Calculated properties

When rhombohedral Sr$_{3}$In$_{4}$O$_{9}$ (space group R32, rhombohedral) is calculated with WC, the calculated band gap is 1.61 eV.